Task: estimate the r2SCAN+rVV10 result for PtTe [R-3m] (at 300 K).
Answer: median group speed of heat-carrying modes in the direction of poorest heat conduction 0.83 km/s and median relaxation time of heat-carrying phonons along the lowest-κ direction 93 ps

Q: What does r2SCAN give for Na2OS2Ti [P21/c, No. 14] (at 300 K)?
A: The median group speed of heat-carrying modes in the direction of poorest heat conduction is 1.7 km/s and the median relaxation time of heat-carrying phonons along the lowest-κ direction is 8.3 ps.